compound; space group; system; method; average volume per atom [Å^3/atom]
CoPd; P6̄m2; uniaxial [112̄0] strain of +2.4%; PET-OMat-S (machine-learned potential); 13.5
TaNb₂P₃; Fdd2; -0.75% (001) biaxial strain; DFT (PBEsol); 15.4
MgFBr; P63/mmc; -; CHGNet 0.3.0 (machine-learned potential); 23.2
W4S7Se; P3m1; +1.6% uniaxial strain along [1-100]; GFN1-xTB (tight binding); 17.4
MnPdPtNi; Pmmm; at 16 GPa; PET-OMat-S (machine-learned potential); 12.5
NbMoSe₄; P6̄m2; -; GFN1-xTB (tight binding); 18.8
TiReS₃Se; P3m1; -; PBE+D3(BJ); 18.5
PbGeCSi; P3m1; external pressure of 3 GPa; rev-vdW-DF2; 19.5
Ga₁₃Ge₂; R3̄m; -; RPBE; 25.8
Ca3CTe; Pm-3m; -; PBEsol+D3(BJ); 23.2
Cu2InGaSe4; I-4; -1% biaxial strain in the (001) plane; PET-MAD-S 1.6 (machine-learned potential); 23.0
TaMoSe₃Te; P3m1; uniaxial [11̄00] strain of -0.5%; rev-vdW-DF2; 22.4